DFT results

1. non-crystalline In-Ga oxide of metal composition In:Ga = 1:2, O atom (bonded to 2 In and 1 Ga; to 2 In and 2 Ga without the defect; 3.32 Å from the defect) at an O vacancy (charge +2; the missing O was bonded to 1 In and 2 Ga; nearest metals Ga at 2.1 Å, Ga at 2.2 Å, In at 2.9 Å, In at 3.3 Å and Ga at 3.4 Å): LAK on r2SCAN geometries (remark: such values missed their lab check; a learned potential made the glass) ¹⁷O C_Q 2.99 MHz
2. hydroxylated α-cristobalite SiO2(101) (single silanols, 4.9 OH/nm²), band of the Mo-O stretch of OH bonded to Mo (one mode per cell) at the reacting site before the step O-MoCl3(OH)* + H2O → O-MoCl2(OH)2* + HCl (earlier: MoCl5 binds at O-H and loses Cl as HCl, then H2O replaces the grafted group's Cl with OH, releasing HCl), 1.6 nm² cell: rev-vdW-DF2 (remark: not checked against measurements; less sure, as it couples to atoms that were held) infrared intensity I_⊥ (per cell, field perpendicular to the surface plane) 0.5 km/mol
3. H-covered GaP(001)-2×2, reaction Si2H6(g) + H* → SiH3* + SiH4(g) (exchange with a surface group; the molecule's Si atom bonds to the surface group's H atom, and the rest of the molecule stays on the surface) at a surface P atom, one H on each dimer, 1.18 nm² cell: HSE06-D3(BJ)//r2SCAN+rVV10 (remark: not checked against measurements) binding energy of the reactant to the surface (negative if bound) -0.67 eV, E_rxn (non-interacting reactants to non-interacting products) 0.21 eV, pre-desorption reaction energy E_rxn (vs. separated reactants) -0.09 eV, gaseous product desorption energy 0.29 eV
4. 4H-silicon carbide, complex formed by an As substitutional on Si and a Cl substitutional on C, 4H polytype, charge 0, Cs symmetry: r2SCAN average distance between the defect Cl atom and 2 neighboring Si atoms 2.192 Å, total magnetic moment (spin contribution) 0 μB
5. In-Ga-Zn oxide (amorphous, 2:1:2 metal atomic ratio), O atom (bonded to 1 In and 3 Zn; 2.99 Å from the defect) at an O vacancy with one H 2.9 Å away (charge -1; as H on metal; the missing O was bonded to 2 Ga and 1 Zn; the metals nearest to the vacant site are In at 2.1 Å, In at 2.1 Å, Zn at 2.2 Å, Zn at 3.3 Å and Ga at 3.4 Å): LAK on r2SCAN geometries (remark: such values missed their lab check; a learned potential made the glass; it may ionize in a larger cell; metals trap two of the electrons, and in HSE06 such forms are almost never as stable as charge +1; includes a lasting rearrangement of the glass) ¹⁷O C_Q -1.33 MHz
6. Si–O scission in Si(OH)3-OH by HF(aq), 4 further explicit waters, etchant at 1 mol/L, associative path: ωB97M-V/SMD//B3LYP-D4 (remark: this method missed its lab check) gas-phase electronic energy component of the Gibbs free energy of activation at 25 °C -21.6 kJ mol⁻¹, continuum solvation contribution to ΔG‡ at 25 °C 9.5 kJ mol⁻¹, zero-point correction to the Gibbs free energy barrier at 25 °C 15.3 kJ mol⁻¹, finite-temperature enthalpy correction to the Gibbs free energy barrier (without ZPVE) at 25 °C -4.4 kJ mol⁻¹, -TΔS term in the Gibbs free energy barrier at 25 °C 61.6 kJ mol⁻¹
7. dissociation of Si3H8* into SiH3SiHSiH3* and H* on the Si-terminated (112) surface of tetragonal WSi2 precovered with 9.6 Si/nm², 1.24 nm² cell: RPBE//rev-vdW-DF2 (remark: it binds differently on the clean surface) difference in gas-referenced transition-state energy between the covered and clean surfaces (covered − clean) 0.24 eV
8. the aqueous cleavage of the Si-Si bond of SiHF2-SiH3 (a cluster model of silicon) by NH2O⁻, 3 further explicit waters, etchant at 1 mol/L, associative path: PBE0-D3(BJ)/SMD//B3LYP-D4 (remark: this method missed its lab check) relative Gibbs energy of the post-reaction complex (25 °C, separated reactants as zero) -144.0 kJ mol⁻¹
9. amorphous Ir45Ta55 with one Ta atom replaced by Pd, mean over sites: r2SCAN (remark: not checked against measurements; a learned potential made the glass; only 2 sites gave a value) substitution energy relative to bulk Pd and bulk Ta 0.24 eV
10. Nb2N [P-31m], Ti migration by the interstitial mechanism: RPBE on r2SCAN geometries (remark: not checked against measurements) migration energy in the (001) plane 0.63 eV, 3D migration barrier 0.63 eV, transition-state solution energy of Ti, highest saddle, vs. elemental bulk Ti 6.54 eV
11. amorphous InGaZnO4 with 6.9 OH per nm², band of the Ga-O stretch of OH bonded to Ga (the higher in wavenumber of 2 such; one mode per cell) at the reacting site before the step O-HfCl3* + H2O → O-HfCl2(OH)* + HCl (earlier: HfCl4 binds at O-H and loses Cl as HCl), 1.2 nm² cell: PBEsol (remark: not checked against measurements; one small patch, and a learned potential made the glass; other bonds also changed, which the equation doesn't show; rough, from few k-points) infrared intensity per cell, sum of the two in-plane polarizations 36 km/mol
12. zinc-blende SiGe, interstitial vanadium, an ordered alloy, charge +1, spin 2, about Td symmetry, nucleus: V with 4 Si at 2.51 Å and 6 Ge at 2.80 to 2.82 Å, part of the defect and with the most spin: r2SCAN on HSE06 geometries (remark: transition-metal guests' couplings missed their lab check; the ground state is unsure; a mean over unlike nuclei or directions; the orbital term is left out, and may be large) Fermi contact contribution to the ⁵¹V hyperfine coupling -11.7 MHz, A_dip(⁵¹V) (A_∥ = A_iso + 2A_dip) 0.00 MHz